First-principles data

methyl-terminated amorphous SiO2 with residual OH (2.8 Si-CH3 and 1.4 OH per nm²), a model of SiOCH, reaction O-H* + Si2H6 → O-SiH3* + SiH4, 1.45 nm² slab cell, gas phase at 10 Pa / transition-state theory on HSE06-D3(BJ)//r2SCAN+rVV10 (remark: r2SCAN+rVV10 missed its lab check on sticking probabilities; one patch of a glass that a learned potential made; the slab may have a lower form; with estimated vibrations) / log10 of the site-normalized net reaction rate in s⁻¹ at 150 °C, with competing channels neglected: -15.3 / log10 of the site-normalized net reaction rate in s⁻¹ at 250 °C, with competing channels neglected: -12.2 / log10 of the site-normalized net reaction rate in s⁻¹ at 350 °C, with competing channels neglected: -10.2 / log10 of the site-normalized net reaction rate in s⁻¹ at 450 °C, with competing channels neglected: -8.6
gas-phase reaction GaMe2(OtBu) → GaMe(OtBu) + Me / a collision-limit estimate on ωB97M(2)//PBE0-D3(BJ) (remark: not checked against measurements) / maximum possible log10 k∞ at 200 °C, k∞ in s⁻¹: -16.2 / maximum possible log10 k∞ at 300 °C, k∞ in s⁻¹: -10.2 / maximum possible log10 k∞ at 400 °C, k∞ in s⁻¹: -5.9
the reaction Ir(CH2CHCH2)2* + H* → Ir(CH2CHCH2)* + CH3CHCH2* on Si-terminated IrSi(011) (axes b < a < c) / RPBE//rev-vdW-DF2 (remark: the saddle is only one stage's, and another may be higher; DFT didn't follow the whole path) / reaction barrier referenced to the separately adsorbed reactants: 0.89 eV
clean Cu(111) surface, reaction HfCl4 → HfCl3* + Cl* at a full inhibitor layer of butylphosphonic acid (bound by BuPO3H2 → PC4H10O3* + ½ H2; 5.4 per nm²), 1.48 nm² slab cell, gas phase at 10 Pa / transition-state theory on rev-vdW-DF2//r2SCAN+rVV10 (remark: not checked against measurements; from a constrained structure, not a true saddle; the final products' energy is unknown; the inhibitors move aside, over an unknown barrier; the top may be a constrained point on the way into the layer; with estimated vibrations) / log10 of the site-normalized net reaction rate in s⁻¹ at 150 °C, with competing channels neglected: -37.8 / log10 of the site-normalized net reaction rate in s⁻¹ at 250 °C, with competing channels neglected: -30.5 / log10 of the site-normalized net reaction rate in s⁻¹ at 350 °C, with competing channels neglected: -25.5
the reaction cyclo[CH(SiH)CHCHCHCH]* → (Cp)* + SiH* on Ni/Si-terminated NiSi(010) (axes b < a < c) / r2SCAN+rVV10//rev-vdW-DF2 (remark: the same calculation in rev-vdW-DF2 missed its lab check) / activation barrier relative to the adsorbed reactant: 0.80 eV
GaN(10-10) (clean surface), etch step NF3(g) → 3 F (each on 1 Ga) + N (on 1 N), which frees N2 (NF3 breaking its N-F bond), 0.99 nm² supercell / r2SCAN+rVV10 / slab valence band maximum (VBM) including surface states, relative to vacuum, before reaction: -5.88 eV / vacuum-referenced lowest unoccupied eigenvalue of the slab prior to the step: -3.96 eV / dipole change Δμ per cell along the outward surface normal (TS minus starting surface): 0.21 e Å
4H-SiC (space group P63mc), interstitial C, 4H polytype, charge 0, spin 1, about Cs symmetry, nucleus: C with 1 C at 1.36 Å and 2 Si at 1.78 Å, part of the defect and with the most spin / DFT-HSE06 / smallest-magnitude principal value of the ¹³C hyperfine tensor: -1.69 MHz / intermediate-magnitude principal value of the ¹³C hyperfine tensor: -14.3 MHz / largest-magnitude principal value of the ¹³C hyperfine tensor: 70.7 MHz / core-polarization contribution to the ¹³C isotropic hyperfine coupling constant: -37.7 MHz
monoclinic hafnium oxide, N_i center, spin-polarized, total moment 0 μB at charge state -1 and 1 μB at charge state -2 / HSE06 + one-dimensional multiphonon theory (remark: one charge is never the lowest (negative U); the carrier changes its orbital on the way; one vibration describes it poorly; from an extrapolated curve; such values missed their lab check badly, and real capture can be far faster) / direct multiphonon electron capture cross-section at 300 K, charge state -1: 1.3e-24 cm² / direct multiphonon electron capture cross-section at 450 K, charge state -1: 3.2e-22 cm² / C_n (300 K, direct multiphonon capture, defect charge q = -1 before capture): 1.2e-17 cm³/s
GaCl adsorbed on the hydroxylated α-Al2O3 (0001) surface (15.3 bridging OH nm⁻²), molecular adsorption, coverage 0.73 nm⁻² / r2SCAN+rVV10 (remark: partly dissociated, with a bond stretched by over 18%) / net Bader charge of the adsorbate: -0.03 e / change in vacuum level on adsorption: 1.14 eV
H atom transfer from adsorbed C2H2 to the Al-terminated θ-CuAl2(001) surface, leaving CHC* / harmonic transition-state theory on r2SCAN+rVV10//rev-vdW-DF2 (remark: the same calculation in rev-vdW-DF2 missed its lab check on barriers; the surface itself rearranges) / log10 k_b (s⁻¹ per site, unit coverages) at 300 °C: 8.4
a-InGaZnO4 with a surface OH coverage of 6.9 per nm², reaction [C4H9S]* + Ru(EtCp)2 → EtCp* + [C4H9S]Ru(EtCp) (Ru(EtCp)2 = bis(ethylcyclopentadienyl)ruthenium) at a full inhibitor layer of butanethiol (bound by BuSH + OH* → C4H9S* + H2O; 5.2 per nm²), less one molecule per cell,, 1.16 nm² surface unit cell / optB88-vdW//r2SCAN+rVV10 (remark: not checked against measurements; a lower path may exist; from a constrained structure, not a true saddle; one patch of a glass that a learned potential made; the slab has a lower form) / E_TS relative to the separated reactants: 3.44 eV / E_TS − E_IS, with the adsorbed state as initial state (IS): 4.42 eV
GaAs (F-43m) with Ge on 6.25% of the Ga sites (1.4×10²¹ cm⁻³), periodic array of neutral dopants, at the undoped r2SCAN lattice, no spin-orbit coupling / DFT-r2SCAN (remark: the same calculation in HSE06 missed its lab check) / calculated energy gap change of the dopant-free host with an equal number of excess electrons in a homogeneous neutralizing background: -0.008 eV